Computed values

Within AM05, BaSr₃O₃ (barium strontium oxide) (R3m) (remark: doubtful: it includes the strain energy of another functional's geometry) is found to have an energy of mixing from Ba4O3 and Sr4O3 in the P-43m structure of 8.146 meV/atom.